Calculated properties

- monoclinic InAlB2N4 [#6]: vdW-DF-cx calculated electronic band gap 2.4 eV
- rhombohedral NaCa2CsCl6 [#146]: DD-RSH-CAM calculated electronic band gap 8.7 eV
- TiWV2Ge2 [P4mm]: PBEsol+DMFT calculated electronic band gap 0.0 eV
- trigonal Ti3S2Se4 [#156]: HSE06 calculated electronic band gap 0.0 eV
- triclinic KGaSnSeS3 [#1], on the lattice of KGaGeSeS3: AM05 calculated electronic band gap 2.2 eV
- tetragonal Ti2Pt2PbSi [#115]: HSE06 calculated electronic band gap 1.3 eV
- monoclinic Ag2HgSnS3Se [#8]: evGW0@r²SCAN calculated electronic band gap 0.6 eV
- tetragonal MnGaGe [#129], -3.6% biaxial strain in the (100) plane, other dimensions held: HISS calculated electronic band gap 0.0 eV
- tetragonal F (fluorine) [#87], at 2 GPa: DD-PBE0 calculated electronic band gap 11.9 eV
- orthorhombic MgZnCd2Te4 [#38]: HSE06 calculated electronic band gap 1.9 eV
- As2SSe2 [R-3m], +1.5% biaxial strain in the (0001) plane: LDA calculated electronic band gap 0.0 eV; vs lab value: unstrained As2SSe2 (amorphous): optical gap = 1.62 eV (298 K, photon energy where absorption coefficient is about 8 cm-1, optical transmission)
- rhombohedral YLiSTe [#166]: HSE06 calculated electronic band gap 2.8 eV
- hexagonal Sc2N [#186], +1.2% biaxial strain in the (11-20) plane: HSE06 calculated electronic band gap 0.0 eV
- BaCdSnO4 [Pmc21]: DD-PBE0 calculated electronic band gap 3.7 eV
- Na3As-type K3As [P63/mmc]: PBEsol (remark: doubtful: the gap is so narrow that the bands may be crossed or inverted) calculated electronic band gap 0.1 eV
- tetragonal WMnAl [#107]: PBEsol calculated electronic band gap 0.0 eV